the aqueous hydrolysis of the Si–N bond in the silicon nitride cluster model Si(NHSiH3)2F–NHSiH3, assisted by acetic acid (3 extra explicit H2O, [etchant] = 1 M, associative pathway) was studied in ωB97M-V/C-PCM//B3LYP-D4 (remark: this method missed its lab check; ωB97M-V's Si-N barriers are far below those from measured etch rates), where its effective activation Gibbs energy at 25 °C (maximum rise above the lowest preceding minimum, reactants included) equals 55.8 kJ/mol and its per-bond log10 TST rate (rate in s⁻¹) for 1 M etchant at T = 25 °C equals 3.0.
the aqueous cleavage of the Si-O bond of Si(OH)2-O in the ring Si(OH)2O(SiH2O)4 (a cluster model of SiO2) by HF with HCl (3 further explicit waters, etchant at 1 mol/L, its parts already together, associative path) was studied in r2SCAN-D4/SMD//B3LYP-D4 (remark: this method missed its lab check), where its effective activation Gibbs energy at 25 °C (maximum rise above the lowest preceding minimum, reactants included) equals 54.7 kJ/mol and its common logarithm of the transition-state theory (TST) rate per bond per second with 1 molar pre-associated etchant at 25 °C equals 3.2.
Within LC-ωPBE-D3(BJ)/SMD//B3LYP-D4, Hf-N scission by HF at an oxidized Hf nitride surface (aqueous, cluster model Hf(OH)3-NH2) (plus 3 explicit H2O, etchant conc. 1 M, route beginning with attachment of the incoming group to the metal) (remark: this method missed its lab check; the metal has fewer neighbors than in many solids, so may react far more easily than its film; the metal may hold too few waters; ωB97M-V's barriers on metals are below measured ones) is found to have an effective activation Gibbs energy at 25 °C (maximum rise above the lowest preceding minimum, reactants included) of 57.7 kJ/mol and a per-bond log10 TST rate (rate in s⁻¹) for 1 M etchant at T = 25 °C of 2.7.
the reaction of HCl with YCl2(H2O)–OY(OH)2(H2O) (model compound for Y2O3) that cleaves the Y–O linkage in aqueous solution (etchant conc. 1 M, its parts pre-associated, 3 added explicit waters, alternate to the lowest path located, metal takes up the entering group first) was studied in ωB97M-V/C-PCM//B3LYP-D4 (remark: this method missed its lab check; the metal has fewer neighbors than in many solids, so may react far more easily than its film; the metal may hold too few waters; ωB97M-V's barriers on metals are below measured ones; forms with a further bridge, which can be much lower, were left out), where its effective activation Gibbs energy at 25 °C (maximum rise above the lowest preceding minimum, reactants included) equals 77.9 kJ/mol.
the aqueous cleavage of the Si-O bond of Si(NH2)(OH)2-OSiH3 (a cluster model of silicon oxynitride) by H2PO4⁻ (3 further explicit waters, etchant at 1 mol/L, an alternative to the lowest path found, associative path) was studied in ωB97M-V/C-PCM//B3LYP-D4 (remark: this method missed its lab check), where its effective activation Gibbs energy at 25 °C (maximum rise above the lowest preceding minimum, reactants included) equals 86.5 kJ/mol.
the oxidation of the Si-Si bond in the SiF3-Si(SiH3)2GeH3 cluster (a model for SiGe) by CH3C(O)OOH in aqueous medium (stepwise oxidation mechanism, 3 additional explicit waters, etchant concentration 1 mol/L) was studied in PBE0-D3(BJ)/SMD//B3LYP-D4 (remark: this method missed its lab check), where its effective activation Gibbs energy at 25 °C (maximum rise above the lowest preceding minimum, reactants included) equals 35.2 kJ/mol and its per-bond log10 TST rate (rate in s⁻¹) for 1 M etchant at T = 25 °C equals 6.6.
the aqueous cleavage of the Ti-O bond of Ti(OH)3-OTi(OH)3 (a cluster model of TiO2) by HF with H3O⁺ (3 further explicit waters, etchant at 1 mol/L, its parts already together, an alternative to the lowest path found, a path on which the metal first binds the new group) was studied in ωB97M-V/C-PCM//B3LYP-D4 (remark: this method missed its lab check; the metal has fewer neighbors than in many solids, so may react far more easily than its film; the metal may hold too few waters; ωB97M-V's barriers on metals are below measured ones; forms with a further bridge, which can be much lower, were left out), where its effective activation Gibbs energy at 25 °C (maximum rise above the lowest preceding minimum, reactants included) equals 71.8 kJ/mol.
Within LC-ωPBE-D3(BJ)/SMD//B3LYP-D4, the aqueous SiF3-NHCH3 + HF2⁻ reaction (Si–N cleavage, SiCN cluster model) (3 extra explicit H2O, [etchant] = 1 M, associative pathway) (remark: this method missed its lab check; ωB97M-V's Si-N barriers are far below those from measured etch rates) is found to have an effective activation Gibbs energy at 25 °C (maximum rise above the lowest preceding minimum, reactants included) of 65.8 kJ/mol and a per-bond log10 TST rate (rate in s⁻¹) for 1 M etchant at T = 25 °C of 1.3.
the aqueous cleavage of the Si-Si bond of SiHF-Si on an edge of a ten-atom cage cut from silicon and capped with H, as on a (100) face (a cluster model of silicon) by acid hydrolysis with H3O⁺ (3 additional explicit water molecules, 1 M etchant, associative mechanism, second alternative to the lowest pathway found) was studied in r2SCAN-D4/SMD//B3LYP-D4 (remark: this method missed its lab check; rough, as a constrained structure stands in for a saddle; probably too high, as the hydronium must stay beside the bond), where its effective activation Gibbs energy at 25 °C (maximum rise above the lowest preceding minimum, reactants included) equals 151.3 kJ/mol.
Within ωB97M-V/SMD//B3LYP-D4, rupture of the Ta–O bond of TaO(OH)2-OTaO(OH)2 (a molecular model of Ta2O5) on attack by acetic acid in water (plus 3 explicit H2O, etchant conc. 1 M, route beginning with attachment of the incoming group to the metal) (remark: this method missed its lab check; the metal has fewer neighbors than in many solids, so may react far more easily than its film; the metal may hold too few waters; ωB97M-V's barriers on metals are below measured ones; forms with a further bridge, which can be much lower, were left out) is found to have an effective activation Gibbs energy at 25 °C (maximum rise above the lowest preceding minimum, reactants included) of 53.4 kJ/mol and a per-bond log10 TST rate (rate in s⁻¹) for 1 M etchant at T = 25 °C of 3.4.
Within r2SCAN-D4/SMD//B3LYP-D4, the aqueous cleavage of the Si-N bond of Si(NHSiH3)2(OH)-NHSiH3 (a cluster model of silicon nitride) by F⁻ with NH4⁺ (3 further explicit waters, etchant at 1 mol/L, its parts already together, associative path) (remark: this method missed its lab check; ωB97M-V's Si-N barriers are far below those from measured etch rates) is found to have an effective activation Gibbs energy at 25 °C (maximum rise above the lowest preceding minimum, reactants included) of 42.6 kJ/mol and a common logarithm of the transition-state theory (TST) rate per bond per second with 1 molar pre-associated etchant at 25 °C of 5.3.
the aqueous oxidation of the Si-Si bond of Si(SiH3)F2-SiH3 (a cluster model of silicon) by H2O2 (1 further explicit water, etchant at 1 mol/L, multistep oxidation) was studied in r2SCAN-D4/SMD//B3LYP-D4 (remark: this method missed its lab check), where its effective activation Gibbs energy at 25 °C (maximum rise above the lowest preceding minimum, reactants included) equals 93.3 kJ/mol and its per-bond log10 TST rate (rate in s⁻¹) for 1 M etchant at T = 25 °C equals -3.6.